Calculated properties

At the MACE-MPA-0 (machine-learned potential) level, CaTi2O5 in No. 59 shows a volume of 13.5 Å^3/atom. As measured, ScN (Fm-3m) has a Debye temperature of 721 K. At the r2SCAN+rVV10 level, rock-salt ScN in No. 225 shows an isotropic aggregate VP of 10.15 km s⁻¹, a S-wave velocity of the polycrystalline material of 6.303 km s⁻¹ and an elastic Debye temperature θD of 919.1 K. At the DFT-r2SCAN level, neutral Si on the Ge site (site 2 of 4) in ordered PtGe0.5Si0.5 in No. 6 (32-atom supercell) shows a density of states within about 0.4 eV of the Fermi energy of 0.246 states/eV per atom. At the DFT-PBEsol level, the (11-20) surface plane of CdGeN2 in No. 156 (4.9 Å thick film) shows a surface energy of 0.92 J m⁻². According to HSEsol, an isolated sheet of bulk Janus 3R-MoSSe (layer count 2) (remark: doubtful) has an electron affinity χ of 4.85 eV. At the DFT-HSE06 level, a thin film exposing the (001) face of Sc2SnO5 (roughly 10 angstroms thick, using the ordered phase's crystallographic axes, outermost oxygen atoms replaced by selenium) shows a calculated minimum direct energy gap of 0.763 eV. According to MACE-MPA-0 (machine-learned potential), HfWN2 in No. 187 has a volume of 10.8 Å^3/atom. According to DFT-PBEsol, a N-for-O substitution (next to 1 V) in TaVO5 in No. 11 (with 5% nitrogen) has a net spin magnetisation per cell of 1.001 Bohr magnetons and a highest spin moment of any atom of 0.231 Bohr magnetons. At the DFT-PBE level, the (100) surface of Sr2MgB2O6 in C2/m (8.0 Å film) shows an ionization potential of 4.39 eV. At the WC level, the (11-20) surface plane of Tl3AsSe3 in No. 160 (9.8 Å thick film) (remark: doubtful: it includes the strain energy of another functional's geometry) shows a surface energy of 0.29 J m⁻². According to r2SCAN+rVV10+SOC, TeSe11 in No. 5 (remark: doubtful: it includes the strain energy of another functional's geometry) has a formation energy per atom of 0.00 eV atom⁻¹. At the DFT (LDA) level, the (001) surface plane of PdNiGeSi in No. 4 (16.7 Å thick film) shows a density of states within about 0.2 eV of the Fermi energy of 0.412 states/eV per atom. According to RPBE, neutral C on the Si site in 2H-SiC (36-atom host supercell, C-rich regime) has an E_f of 3.00 eV. According to DFT-PBEsol, SrAl4 in I4/mmm has a volume of 21.8 Å^3/atom. According to DFT-PBEsol, the (11-20) surface plane of BAlNP in No. 160 (7.9 Å thick film) has an electron affinity χ of 4.28 eV. At the DFT-PBEsol level, the (110) surface plane of PtNi2 in No. 139 (9.3 Å thick film) shows a surface energy of 2.41 J m⁻².